With GGA-PBEsol, we obtain for the tungsten impurity atom on the (111) facet of copper (Cu) (Fm-3m) (unreconstructed, with the B step (close-packed, with a triangular microfacet), on the vicinal (332) surface with terraces 11.7 Å wide, one W per 7.6 Å of step, with W as an adatom on the terrace) a height relative to the unrelaxed terrace of 1.75 Å and a minimum W-Cu distance of 2.36 Å.

Calculations on adsorbed atomic F on the (0001) surface of Ru (P63/mmc) (unreconstructed, with the A step (close-packed, with a square microfacet), on the vicinal (01-19) surface with terraces 10.5 Å wide on average, between A and B steps in turn, one F per 8.1 Å of step, with F in the terrace's middle, in an hcp hollow, bonded to 3 Ru of the terrace) with GGA-PBEsol yield a height relative to the unrelaxed terrace of 1.58 Å and a minimum F-Ru distance of 2.20 Å.